Calculated properties

Cu1 Si1 Y1 (space group P-6m2, no. 187), Cu_Y[0], 36 atoms per supercell / BEEF-vdW / electronic DOS in a window of about ±0.4 eV centered on the Fermi energy: 0.587 states/eV per atom
V11Mo (space group Immm) / GGA-PBEsol / electronic DOS in a window of about ±0.4 eV centered on the Fermi energy: 1.507 states/eV per atom